{"compound": "non-crystalline InGaZnO₄", "system": "O atom (bonded to 4 Zn at 1.94 to 2.11 Å), defect-free, melt-quenched sample 2", "method": "LAK on r2SCAN geometries", "remark": "such values missed their lab check; a learned potential made the glass", "oxygen-17 quadrupolar coupling C_Q [MHz]": 1.64}